Calculated properties

Task: estimate the WC result for Ba2Lu2S5 (Ima2).
Answer: calculated direct gap Eg,dir 1.782 eV

Task: estimate the HSE06 result for Sn3AsO4F3 (R3).
Answer: calculated direct gap Eg,dir 4.355 eV